DFT results

Formula & Symmetry & Method & Calculated electronic band gap [eV] \\
\hline
Ni-Pt-Ga compound NiPt12Ga3 & P4/mmm & r2SCAN & 0.00 \\
Na2LiBO3 & C2 & HSE06 & 5.44 \\